[HSE06] monoclinic ordered In0.125Al0.875N (Cm, monoclinic), rhenium atom occupying an indium lattice site, ordered compound, μ_i set to the pure elements (remark: a hybrid suits this metal reservoir poorly; not checked against measurements): formation energy with Fermi level at valence band top (charge 0) = 3.29 eV, formation energy with Fermi level at valence band top (charge -1) = 7.34 eV
[PBEsol] (111)-stacked superlattice of perovskite-structured CaTiO3 and CaZrO3, repeat unit of 3 + 1 cation layers, cell fully relaxed in P21/c, pseudocubic a, b, c from shortest to longest, fixed-cell monodomain response at 0 K (remark: the same calculation in r2SCAN+rVV10 missed its lab check; r2SCAN+rVV10 overestimates undoped CaTiO3's permittivity): mean static permittivity = 167, static permittivity normal to the layers = 135, static permittivity along a = 153, static permittivity along b = 173, static permittivity along c = 173
[ωB97M-V//ωB97X-D3(BJ)] the reactant complex of the gas-phase insertion IrCl3 + SiCl2 → Ir(SiCl3)Cl2, triplet (remark: not checked against measurements; strong spin-orbit coupling is left out): enthalpy at 298 K relative to the separated reactants = -197.1 kJ/mol
[rev-vdW-DF2] HCHO* on Rh(111) with C5H5 preadsorbed at 1.9 nm⁻², surface cell area 1.57 nm²: shortest bond from adsorbate C to surface Rh = 2.07 Å, shortest bond from adsorbate O to surface Rh = 2.17 Å, C-H bond length within the adsorbate = 1.10 Å, C-O bond length within the adsorbate = 1.39 Å